Ge on Al's site in a stack of amorphous Al2O3 between Mo(110) electrodes with 6.2 more O per nm², 2.4 Å from the electrode's outer plane at interface 1, at a site bonded to 5 O, 8.9×10¹³ per cm² by r2SCAN (remark: one site in one model) → Bader electron transfer from the defect to the electrode -0.25, shortest interatomic distance from the Ge atom to a bonded neighbor, O 1.840 Å, Bader charge on Ge 1.48 e